First-principles data

* CdBr2, sheet, +1% uniaxial strain in its plane, at right angles to a shortest lattice vector: r²SCAN conduction band minimum below the vacuum level 3.7 eV
* Li-Cu compound LiCu3 [Pm-3m]: PET-MAD-S 1.6 (machine-learned potential) bulk modulus 100 GPa